Calculated properties

Compound  Space group  System  Functional  Remark  Result
the reaction Ir(EtCp)(cod)* → Ir(cyclo[CCH2CH2CHCHCH2CH2CH])(EtCp)* + H* on Ir(211) precovered with 1.1 (EtCp) per nm²  -  1.82 nm² cell, cod: 1,5-cyclooctadiene  harmonic transition-state theory on r²SCAN+rVV10//rev-vdW-DF2  the same calculation in rev-vdW-DF2 missed its lab check on clean surfaces' barriers; the barrier may be far too high, as the path may not begin at the reactant's lowest pose; the layer rearranges into a higher form than its reference, and a lower one may exist; the search may have missed a lower arrangement of the layer; any barrier to entering the layer is left out; may be too fast, as any rise to the separated fragments isn't counted  log10 of the reaction probability per collision from the gas (300 °C, if the layer doesn't block it) 0.0
amorphous gallium-zinc oxide (5:1 Ga:Zn)  -  O atom (bonded to 3 Ga; 3.45 Å from the defect) at an O vacancy with two H 2.7 and 4.2 Å away (charge +2; as one H on metal and a hydroxyl; the missing O was bonded to 3 Ga; the metals nearest to the vacant site are Ga at 2.0 Å, Ga at 2.1 Å, Ga at 2.4 Å, Ga at 2.8 Å and Ga at 3.4 Å)  HSE06 on r²SCAN geometries  such values missed their lab check; a learned potential made the glass  quadrupole coupling C_Q of ¹⁷O 5.97 MHz
H_i in a-In-W-O (In:W = 5:1)  -  -  HSE06  a learned potential made the glass; not checked against measurements; leaves out levels buried in the valence band  standard deviation over sites of the filled Kohn-Sham defect level (charge -1, as a hydroxyl beside two trapped electrons) 0.24 eV
gas-phase reaction Hf(CH3)2Cp2 + Si(OH)(NH2)3 → Hf(OSi(NH2)3)(CH3)2Cp + CpH  -  second reactant: a molecular model of a silanol on nitride; surface modeled: silicon nitride  ωB97X-D3(BJ)  the new group bends back onto the metal, which a surface may not allow  reaction entropy at 298 K and 1 bar -3.3 J/(mol K); zero-point contribution to the reaction enthalpy -2.2 kJ/mol
HfZrO4  Pc, no. 7  substitutional Ti impurity at the Hf site adjacent to a substitutional La impurity at the Zr site, polar orthorhombic phase, Hf and Zr in alternate (001) planes, charge 0, spin 1/2, about C1 symmetry, nucleus: O with 2 Zr at 2.04 to 2.17 Å and 1 Hf at 2.13 Å, 2.71 Å from the atom with the most spin  HSE06  a lower, rearranged state exists  principal ¹⁷O hyperfine value (smallest in size) 1.06 MHz; principal ¹⁷O hyperfine value (middle in size) 1.14 MHz; principal ¹⁷O hyperfine value (largest in size) -8.92 MHz; core-polarization part of the isotropic ¹⁷O hyperfine coupling 2.63 MHz
gas-phase dissociative electron attachment e⁻ + MgCp2(OH2) → MgCp(OH2) + Cp⁻  -  -  PBE0-D3(BJ)//ωB97X-D3(BJ)  not checked against measurements  thermochemical threshold energy at 0 K 1.50 eV
ZrC  Fm-3m  Nb migration by the vacancy mechanism, on Zr's site, paired with a vacancy of Zr  r2SCAN  -  Bader charge of Nb (in the lowest state) 1.74 e; magnetic moment of Nb (in the lowest state) 0.06 μB; relaxation volume (in the lowest state) -0.7 Å³; shortest Nb-C distance (in the lowest state) 2.06 Å
hexagonal La2O3  P-3m1  interstitial H next to interstitial O, charge +1, at a 6-fold site of O, C1 symmetry, local vibrational mode: the 2nd highest of 4, a bend or wag of H across its bond to O  r2SCAN  -  share of the mode's kinetic energy (on the defect's H) 0.99; angle of the motion from the c axis (for the defect's H) 89 degrees
Mo(110) slab with a p(2×1) array of O adatoms in threefold-coordinated hollows (½ monolayer)  -  surface Mo atom (bonded to O and 10 Mo, and to F and Cl of the adsorbate; 1.1 Å below the adsorbate-free surface's top heavy atom; one of 2 alike) beside reacted ClF3 (split into Cl (on Mo) and 3 × F (on Mo)), areal coverage of 0.89 per square nanometer  r²SCAN ΔSCF on r²SCAN+rVV10 geometries  its lab check passed, but had no case like this; other products may be lower  core-level Mo 3d5/2 binding energy (from the Fermi level, calibrated to one measured line) 228.35 eV; core-level Mo 3d5/2 binding-energy shift (relative to the substrate's own line) 0.45 eV; initial-state part of the Mo 3d5/2 shift (relative to the substrate's own line) 0.57 eV; final-state (screening) part of the Mo 3d5/2 shift (relative to the substrate's own line) -0.12 eV
Si(100)-(2×1), with one F on each dimer atom  -  N atom (in C9H17HfN2; bonded to 2 C and Hf; one of 2 alike) of reacted HfCp(NMe2)3 (split into C9H17FHfN2 (with F from the slab, with no bond to the surface) and C2H6N (on Si)), coverage 0.85 per nm²  PBEsol ΔSCF on r²SCAN+rVV10 geometries  not checked against measurements; other products may be lower  core-level N 1s binding-energy shift (relative to N bonded to 2 C and Hf in gaseous HfCp(NMe2)3, a mean over 3 such atoms) 0.52 eV
monoclinic HfO2  P21/c  vacancy of Hf next to a vacancy of O, on the O site with 3 Hf neighbours at a mean 2.08 Å, net spin 0 μB at charge -2 and 1 μB at charge -3, in a metastable form at charge -2  HSE06  -  mass-weighted displacement ΔQ between the charge states (-2/-3) 3.51 amu^½ Å; largest displacement of an atom between the charge states (-2/-3) 0.17 Å
α-quartz SiO2(0001) with a geminal silanol surface concentration of 9.7 × 10¹⁴ cm⁻²  -  C atom (in C6H20AlN3; bonded to 3 H and N; C-N 1.48 Å; one of 5 alike) of reacted Al(NMe2)3 (turned into C6H20AlN3 (with H2 from the slab, on O)), areal coverage of 0.70 per square nanometer  PBEsol ΔSCF on r²SCAN+rVV10 geometries  not checked against measurements; other products may be lower  core-level C 1s binding-energy shift (relative to C bonded to 3 H and N in gaseous Al(NMe2)3) 1.11 eV
antiferrodistortive SrTiO3  -  substitutional Os impurity at the Ti site, charge +3, spin 1/2, about C1 symmetry, nucleus: Ti with 6 O at 1.86 to 2.11 Å, 4.0 Å from the atom with the most spin, mean of 2 alike  r²SCAN on HSE06 geometries  hardly checked against measurements for such a metal; some of the distortion may be the host's own; in a test radical the isotropic part was over 25% off the all-electron value  isotropic ⁴⁷Ti hyperfine coupling a 0.78 MHz; axial ⁴⁷Ti hyperfine coupling b (A∥ = a + 2b) -0.06 MHz
O vacancy with added N near the amorphous HfO2/amorphous InGa3Zn2O8 interface  -  5.8 Å into the a-HfO2 from interface 1  r2SCAN  one site in one model; includes a wider rearrangement of the stack; the same calculation in HSE06 missed its lab check  transition level above valence band of amorphous InGa3Zn2O8 (+5/+4) 1.19 eV
zircon (ZrSiO4)  -  Si monovacancy, total magnetic moment 0 μB for q = -2 and 1 μB for q = -3, metastable configuration at q = -2  DD-r²SCAN  one charge is never the lowest (negative U)  mass-weighted displacement ΔQ between the charge states (-2/-3) 6.46 amu^½ Å; largest displacement of an atom between the charge states (-2/-3) 1.21 Å
reactant complex of the gas-phase abstraction CuI + SiCl3 → Cu + SiCl3I  -  total electron spin 1/2  PW6B95-D3(BJ)//ωB97X-D3(BJ)  not checked against measurements  enthalpy at 298 K relative to the separated reactants -117.1 kJ/mol
amorphous mixed oxide of indium, gallium and zinc in the atomic proportions 1:4:1  -  O atom (bonded to 1 In, 2 Ga and 1 Zn at 1.89 to 2.26 Å), defect-free, melt-quenched sample 4  LAK on r²SCAN geometries  such values missed their lab check; a learned potential made the glass  quadrupole coupling C_Q of ¹⁷O 2.53 MHz
Al-for-Si substitution at the coherent TiSi2(C54)(001)/O-terminated SiO2(α-quartz)(0001) interface  -  area per solute 0.59 nm², commensurate at 1:1 surface cells, twist angle of 0.1°, in-plane strains of -2.9% and -3.4% in SiO2, lattice axes labelled a < b < c  PBEsol  not checked against measurements; an idealized interface, with no sites tried inside the SiO2; the solute relaxes over 1 Å off that site  segregation energy from a substitutional site in bulk TiSi2 (negative if bound) (most stable site) -1.70 eV
a single Cr adatom at a B step (with a triangular microfacet) of Rh(111)  -  -  transition-state theory on PBEsol  the same calculation in r2SCAN+rVV10 missed its lab check on barriers; the search for paths was incomplete; a saddle lies slightly off the traced path  rate per path of hopping on the terrace (25 °C) 2.5e+09 s⁻¹; rate per path of hopping on the terrace (100 °C) 1e+10 s⁻¹; rate per path of hopping on the terrace (250 °C) 5e+10 s⁻¹; rate per path of hopping on the terrace (400 °C) 1.2e+11 s⁻¹
V_O defect in the interface region of SiO2 on Si(110)  -  d = 2.4 Å from interface 1 into a-SiO2, local coordination 2 × Si  HSE06  one site in one model; a metastable level; not converged with the cell's size; this method missed its lab check  transition level above valence band of Si (+2/+1) 0.44 eV; transition level below conduction band of Si (+2/+1) 0.69 eV; transition level above valence band of amorphous SiO2 (+2/+1) 3.97 eV; transition level below conduction band of amorphous SiO2 (+2/+1) 3.50 eV
gas-phase ligand exchange InCl3 + Si(CH3)3(N(CH3)2) → In(N(CH3)2)Cl2 + SiCl(CH3)3  -  -  transition-state theory with Eckart tunneling on r²SCAN-D4//ωB97X-D3(BJ)  not checked against measurements; the pair may be trapped as a complex  log10 of the rate constant in cm³ molecule⁻¹ s⁻¹ (100 °C, high-pressure limit) -20.5; log10 of the rate constant in cm³ molecule⁻¹ s⁻¹ (200 °C, high-pressure limit) -19.7; log10 of the rate constant in cm³ molecule⁻¹ s⁻¹ (300 °C, high-pressure limit) -19.1; log10 of the rate constant in cm³ molecule⁻¹ s⁻¹ (400 °C, high-pressure limit) -18.6
one oxygen atom introduced into the amorphous Cu50Zr50 structure  -  one structural model, bottleneck (highest saddle) of the easiest percolating pathway, distances to Zr: 1.98, 2.03, 2.05 Å, zero-point energy neglected  PBEsol on rescaled r²SCAN geometries  not checked against measurements; a site's energy may be too low, if the glass itself settled; a most stable site has a host atom moved to another place, and a lower one may have been missed; for H in metallic glasses such barriers are mostly above the measured ones; a learned potential made the glass  activation energy of diffusion 2.10 eV
(100) facet of LiF  -  ligand transfer F* + SiCl2(CH3)2 → Cl* + SiFCl(CH3)2, which hands Cl to a top Li atom (originally bonded to 5 F), 1.18 nm² surface cell  transition-state theory on ωB97M-V//r²SCAN+rVV10  r2SCAN+rVV10 missed its lab check on barriers; a lower path may exist; the products lie above the transition state  log10 of the rate constant of crossing the barrier in s⁻¹ (from the adsorbed state, 150 °C) 1.8; log10 of the rate constant of crossing the barrier in s⁻¹ (from the adsorbed state, 250 °C) 3.9; log10 of the rate constant of crossing the barrier in s⁻¹ (from the adsorbed state, 350 °C) 5.3
H/Ge(001)-(2×1), H-covered everywhere but the reaction site  -  reaction Sb(CH3)3(g) → Sb(CH3)2* + CH3* (dissociative adsorption) at the two atoms of one dimer (bare Ge and bare Ge), 2.56 nm² surface cell  transition-state theory on rev-vdW-DF2//r²SCAN+rVV10  r2SCAN+rVV10 missed its lab check on barriers; one fragment hasn't reached its own site  log10 of the rate of crossing the barrier in s⁻¹ (from the gas at 1 Torr, per free site, 300 °C) -2.2; log10 of the rate of crossing the barrier in s⁻¹ (from the gas at 1 Torr, per free site, 400 °C) -1.7; log10 of the rate of crossing the barrier in s⁻¹ (from the gas at 1 Torr, per free site, 500 °C) -1.4; log10 of the rate constant of crossing the barrier in s⁻¹ (from the adsorbed state, 300 °C) -0.1; log10 of the rate constant of crossing the barrier in s⁻¹ (from the adsorbed state, 400 °C) 1.8; log10 of the rate constant of crossing the barrier in s⁻¹ (from the adsorbed state, 500 °C) 3.2
Al3Ir  P63/mmc  free-standing 0.46 nm thick (10-10) film, 4 atomic layers, both faces Al-terminated  PBEsol on rescaled r²SCAN geometries  partly reconstructed from the ideal cut  density of states at the Fermi level 0.425 states/(eV atom)
rhombohedral LaAlO3  R-3c, no. 167  Al monovacancy adjacent to a substitutional Mg impurity at the Al site, lowest-energy configuration for each charge state  r2SCAN  rough, as the host's stress is far from linear; not checked against measurements  lowest principal value of the elastic dipole (positive if it expands the crystal) (charge -2, Fermi level at the valence band top) 2.5 eV; middle principal value of the elastic dipole (positive if it expands the crystal) (charge -2, Fermi level at the valence band top) 20.8 eV; highest principal value of the elastic dipole (positive if it expands the crystal) (charge -2, Fermi level at the valence band top) 24.0 eV
a single Pd adatom on bare NiAl(110)  -  -  r²SCAN+rVV10  -  distance to the nearest Al atom (at the easiest hop's saddle) 2.32 Å; height above the clean surface's outermost atom (at the easiest hop's saddle) 1.74 Å; Bader charge (at the easiest hop's saddle) -0.71 e; magnitude of its Hirshfeld spin moment (at the easiest hop's saddle) 0.00 μB
AlH(CH3O)* → Al(CH3O)* + H* step on Al-terminated D0₂₃-ZrAl3(110)  -  -  harmonic transition-state theory on rev-vdW-DF2  this method missed its lab check on barriers  log10 of the forward rate constant in s⁻¹ (200 °C) 6.6; log10 of the forward rate constant in s⁻¹ (300 °C) 7.7; log10 of the forward rate constant in s⁻¹ (400 °C) 8.5; log10 of the backward rate constant in s⁻¹ (300 °C, per site at unit coverages) 11.6
otherwise bare InN(11-20)  -  reaction CH3* + H* → CH4(g) (recombinative desorption) at two bonded surface atoms (In-CH3 and N-H), 1.40 nm² surface cell  RPBE//r²SCAN+rVV10  not checked against measurements; the surface rearranged as it relaxed  reaction energy (to the separated products) 0.52 eV; reaction energy (to the adsorbed products, before desorption) 0.66 eV; desorption energy of the gaseous product -0.14 eV
MgZnO2  Pmc21, no. 26  substitutional P impurity at the Mg site, chemically ordered alloy, elemental reservoirs (Δμi = 0 for all species)  rev-vdW-DF2 with HSE06 band edges  an unsure finite-size correction; not checked against measurements  formation energy with Fermi level in mid gap 1.08 eV; most stable charge with Fermi level in mid gap 3 e
α-Al2O3(0001) bearing 15.3 bridging OH per nm² (hydroxylated)  -  reaction O-H* + Si(NMe2)4 → O-Si(NMe2)3* + HNMe2 (first ligand exchange), 1.37 nm² supercell  r²SCAN+rVV10  -  H-N distance at the transition state (a bond that the reaction forms) 1.05 Å; Si-O distance at the transition state (a bond that the reaction forms) 2.20 Å; O-H distance at the transition state (a bond that the reaction breaks) 2.27 Å; Si-N distance at the transition state (a bond that the reaction breaks) 1.91 Å
Ge-doped BAs (F-43m, 3.12% of B sites substituted, 1.1×10²¹ cm⁻³)  -  neutral dopants arranged periodically, fixed undoped r2SCAN cell, without spin-orbit interaction  LAK on r²SCAN geometries  not checked against measurements  band velocity relative to the undoped band's (corrected for the array's band folding, at the Fermi surface) 0.97; spectral weight kept by the unfolded band (at the Fermi surface) 79 %; share of the band on Ge (at the Fermi surface) 8.4 %; share of the band on the replaced atom before doping (at the Fermi surface) 1.4 %